DFT results

Crystal, Symmetry, System, Functional, Remark, Result, lab value
ScMg3AlO6, "R3m, no. 160", -, GGA-PBEsol, -, calculated band gap 3.7 eV, -
Ta5Rh, "Cmmm, no. 65", -, r²SCAN, -, electron-phonon coupling constant λ 0.467; electrons' mean free path at 300 K 6.001 nm, -
MgZn3S2Se2, P3m1, -, HSEsol, -, calculated smallest direct gap 2.614 eV, -
Zn3In2O6, "R3m, no. 160", -, r2SCAN0, -, volume 12 Å³ per atom, -
MgBeSbH, "P3m1, no. 156", -, PET-OMAD-S (machine-learned potential), without LO-TO splitting, highest zone-center phonon frequency 1599 cm⁻¹, -
Sc2InYN4, "P2/m, no. 10", -, N12, -, bulk modulus 190 GPa, -
RhB2, "Pmmn, no. 59", -, GGA-PBEsol, -, volume 9 Å³ per atom, -
ZrVI6, P-31m, -, HSE06+D3(BJ), not the ground state, formation energy -1.4 eV per atom, -
Ga2GeTe, I-42d, -, HSE, -, calculated band gap 1.0 eV, -
Sc2InAl3As6, Pm, -, r²SCAN, -, formation energy -0.6 eV per atom, -
SrPdH2, "R-3m, no. 166", -, BEEF-vdW, -, volume 18 Å³ per atom, -
Sc2RuZn2, "I4/mmm, no. 139", -, HSE, doubtful: it includes the strain energy of another functional's geometry, formation energy -0.5 eV per atom, -
ordered AgIn0.5Ga0.5F3, "C2/m, no. 12", -, HSE, -, calculated band gap 2.2 eV, -
ordered W1.5Mo0.5Ru, "P4/mmm, no. 123", -, r²SCAN, -, "density of states within about 0.2 eV of the Fermi level 1.109 states/eV per atom; Drude plasma energy (mean over directions) 5.418 eV; Drude plasma energy (in the basal plane) 5.318 eV; Drude plasma energy (along c) 5.612 eV; resistivity times mean free path, ρλ (mean over directions) 7.255 10⁻¹⁶ Ω m²; resistivity times mean free path, ρλ (in the basal plane) 7.003 10⁻¹⁶ Ω m²", -
L12 AlCu3, "Pm-3m, no. 221", at 3 GPa, DFT-LDA, -, volume 11 Å³ per atom, -
HfCd, P4/nmm, -, GGA-PBEsol, -, volume 21 Å³ per atom, -
Ba4As2HBr, "R-3m, no. 166", -, HSE, -, calculated smallest direct gap 1.951 eV, -
LuMgNO, "P4/mmm, no. 123", +3% biaxial strain in the (110) plane, rSCAN, -, volume 12 Å³ per atom, -
zirconium nitride (ZrN), "P6_3/mmc, no. 194", -, WC, -, formation energy -2.1 eV per atom, "ZrN (B1, Fm-3m): formation enthalpy = -365.5 kJ/mol"
MgAg5, "P-62m, no. 189", -, r²SCAN, -, "resistivity times mean free path, ρλ (along c) 9.658 10⁻¹⁶ Ω m²", -
Ca2MnO3, Immm, -, rMS-RPBEl, doubtful: it includes the strain energy of another functional's geometry, formation energy -2.3 eV per atom, -
BaPt4In, F-43m, -, LDA (VWN), -, density of states within about 0.2 eV of the Fermi level 0.313 states/eV per atom, -
AgGaPH, "P3m1, no. 156", -, RPA@r2SCAN, -, formation energy 0.1 eV per atom, -
Ti6CO2, P-31m, -, GGA-PBEsol, -, bulk modulus 200 GPa, -
Sr2Ca2Ru4SiGe3, I4mm, -, r2SCAN+SOC, -, density of states within about 0.4 eV of the Fermi level 0.394 states/eV per atom, -
ordered In0.25Al0.75Sb, "Amm2, no. 38", -, HISS, -, calculated smallest direct gap 1.703 eV, -
Ti6InSi, "P-6m2, no. 187", -, HSE, -, lowest optical phonon at the zone centre (negative if imaginary) 141.1 cm⁻¹, -
Ca2FeN2, "C2/m, no. 12", -, MACE-MPA-0 (machine-learned potential), not the ground state, formation energy -0.8 eV per atom, -
RbBeCl3, Cmc21, +2.4% uniaxial strain along [001], r²SCAN, -, "energy relative to the unstrained cell 1.628 meV/atom; uniaxial stress, positive in tension 0.789 GPa", -
ordered LaAgZn0.5Hg0.5Ga2, "C222, no. 21", -, GGA-PBEsol, -, formation energy -0.5 eV per atom, -
RbKNaTaSe4, "I-4, no. 82", -, r2SCAN+D3(BJ)-ATM, -, formation energy -1.3 eV per atom, -
LiCaCoH6, F-43m, -1% biaxial strain in the (110) plane, r²SCAN, -, lowest optical phonon at the zone centre (negative if imaginary) 168.1 cm⁻¹; mean electronic relative permittivity 3.994; long-wavelength refractive index (mean over directions) 1.998, -